Crystal, Symmetry, System, Method, Calculated VBM–CBM gap [eV]
HfSnS4, P21/m, "sheet, 2 layers", HSE06+D3, 2.19
In4PtMg (100), "I4/mcm, tetragonal", 6.9 Å film, HSE06, 0.00
RuY2Ca, -, "(110)-cut slab, about 10 Å thick (on the ordered crystal's own axes)", vdW-DF3-opt1, 0.00
ordered Hf0.5Ti0.5VO4, -, "(100)-cut slab, about 10 Å thick (on the ordered crystal's own axes), with S for the outermost O", HSE06, 0.00